zinc blende gallium phosphide [#216], Al_i defect, in the q = +1 charge state | r2SCAN | on-site force constant of Al (softest direction): 8.3 eV/Å² | on-site force constant of Al (intermediate direction): 8.3 eV/Å² | on-site force constant of Al (stiffest direction): 14.5 eV/Å²